DFT results

Calculations on an O atom (of a hydroxyl; neighbours Ga at 1.90 Å (which has 4 O), In at 2.61 Å (6 O); H at 0.984 Å; 0.98 Å from the defect) at interstitial H (charge +1; as a hydroxyl; nearest metals Ga at 2.4 Å, In at 2.6 Å, In at 2.7 Å, In at 2.8 Å and In at 3.1 Å) in a-InGaZnO (In:Ga:Zn = 2:1:3) (1 eV line broadening, absolute energy scale set by the measured peak of ZnO) with r2SCAN with a full core hole (remark: not checked against measurements; a learned potential made the glass) yield an O K-edge absorption intensity at the top of peak 1 of 3 (as a cross section) of 1.03 Mb, an O K-edge XAS intensity at the top of peak 2 of 3 (as a cross section) of 1.23 Mb and an O K-edge absorption cross section at the 3rd of 3 peaks of 0.37 Mb.